First-principles data

compound & symmetry & functional & enthalpy of formation [eV/atom] \\
\hline
tetragonal PbGeO$_{4}$ & I-4m2 & r²SCAN & -1.2 \\
HfRu2In & Fm-3m & PBEsol & -0.4 \\